Simulation summary

Within HSE06, Al₉CuAg₂ (space group P3̄m1, no. 164) is found to have an energy of formation of 0.03 eV per atom.

KCsPH (space group P3m1, no. 156) was studied in rSCAN (remark: doubtful: it includes the strain energy of another functional's geometry), where its energy of formation equals -0.37 eV per atom.

Within PBEsol+D3, Zn₂SO (space group Pm, no. 6) is found to have an energy of formation of -1.24 eV per atom.

Within MS-PBEl, Pt₂P₃N (space group P2₁, no. 4) is found to have an energy of formation of -0.33 eV per atom.

In₃CrNb₂Hf₆ (space group Cmmm, no. 65) was studied in PBEsol, where its energy of formation equals -0.12 eV per atom.

MgSrS₂O₈ (space group R3̄, no. 148) was studied in LDA (remark: doubtful: it includes the strain energy of another functional's geometry), where its energy of formation equals -2.46 eV per atom.

SnSTe (space group C2/m, no. 12) was studied in r2SCAN (remark: doubtful: it includes the strain energy of another functional's geometry), where its energy of formation equals -0.27 eV per atom.

BiBaAsB₂O₇ (space group R3, no. 146) was studied in r2SCAN, where its energy of formation equals -2.22 eV per atom.

Within HSE06, Zn₄HgSe₃Te₂ (space group R3m, no. 160) (remark: doubtful: it includes the strain energy of another functional's geometry) is found to have an energy of formation of -0.64 eV per atom.

Within r2SCAN, Sr₄SeTe₃ (space group Cmmm, no. 65) is found to have an energy of formation of -2.11 eV per atom.

KCsS (space group P4₂/mmc, no. 131) was studied in HSE06, where its energy of formation equals -1.06 eV per atom.

ZnCd₅Se₃Te₃ (space group P3m1, no. 156) was studied in LDA, where its energy of formation equals -0.43 eV per atom.

InTlCl₄Br₂ (space group P1, no. 1) was studied in PET-OMat-S+D3(BJ) (machine-learned potential), where its energy of formation equals -1.11 eV per atom.

Within HSE06, Rh2CdPb3 (space group Fmmm) is found to have an energy of formation of -0.05 eV per atom.

Within LDA, GaHg₃Sr (space group I4mm, no. 107) (remark: doubtful: it includes the strain energy of another functional's geometry) is found to have an energy of formation of -0.42 eV per atom.

Within optB88-vdW, SnHgAg₂S₄ (space group I4̄2m, no. 121) is found to have an energy of formation of -0.33 eV per atom.

GaLi₃ (space group Fm3̄m, no. 225) was studied in RPA@r²SCAN, where its energy of formation equals -0.20 eV per atom.

Within HSE06, GaNi₂Hf₃ (space group P4/mmm, no. 123) is found to have an energy of formation of -0.36 eV per atom.

Within r2SCAN, ScPt2Zn (space group P4/mmm) is found to have an energy of formation of -1.04 eV per atom.

In₆P₅As (space group Pmm2, no. 25) was studied in PBEsol, where its energy of formation equals -0.20 eV per atom.

Within PBEsol, Al₃GaBSb₅ (space group R3m, no. 160) is found to have an energy of formation of 0.09 eV per atom.

AuScO₃ (space group Cmmm, no. 65) was studied in r2SCAN, where its energy of formation equals -1.97 eV per atom.

Within RPA@r²SCAN, Hf₂N (space group R3̄m, no. 166) is found to have an energy of formation of -1.15 eV per atom.

Within r²SCAN+D3(BJ), RaNa₂SiS₄ (space group I4̄2m, no. 121) is found to have an energy of formation of -1.59 eV per atom.